{"formula": "K4H4TeSSe2", "sg": "Cm", "xc": "PET-OMat-S+D3(BJ) (machine-learned potential)", "volume [Å³/atom]": 25}
{"formula": "hexagonal antiperovskite Ba3NBi", "xc": "DFT-PBEsol", "volume [Å³/atom]": 33}
{"formula": "alpha-PtO2", "sg": "P6_3mc", "xc": "rev-vdW-DF2", "volume [Å³/atom]": 12}
{"formula": "rhombohedral MgY2GeO6", "sg": "R-3", "xc": "SevenNet-l3i5 (machine-learned potential)", "volume [Å³/atom]": 11}
{"formula": "rhombohedral RbK2Cu3As2", "sg": "R-3m", "xc": "MACE-MPA-0 (machine-learned potential)", "volume [Å³/atom]": 26}
{"formula": "tetragonal ZrAuCd2", "sg": "P4/mmm", "xc": "SCAN", "volume [Å³/atom]": 20}
{"formula": "Hf2MoRu", "sg": "P4/mmm", "xc": "rSCAN", "volume [Å³/atom]": 17}
{"formula": "monoclinic HfSnSe2Te2", "sg": "Pm", "xc": "BEEF-vdW", "volume [Å³/atom]": 33}
{"formula": "AuCuAl2Te4", "sg": "I-42m", "xc": "HISS", "volume [Å³/atom]": 28}
{"formula": "monoclinic MgCu2SiO3Se", "sg": "Cm", "xc": "DFT-r2SCAN", "volume [Å³/atom]": 14}
{"formula": "orthorhombic Sc4Sb3Se", "sg": "Cmmm", "xc": "DFT-HSE06", "volume [Å³/atom]": 24}
{"formula": "rhombohedral V2WMo2", "sg": "R-3m", "xc": "DFT-r2SCAN", "volume [Å³/atom]": 15}